Computed values

r²SCAN predicts that Cu2Au4Zn3 in C2/m has a volume per atom of 15.0 A^3/atom.
r²SCAN gives MnN3Na4 in C2/c, #15 a volume per atom of 15.0 A^3/atom.